Computed values

With r2SCAN+rVV10, we obtain for AcSI in R-3m a hole mass (in the ab plane) of 2.0 m_e and a hole mass (along c) of 0.91 m_e.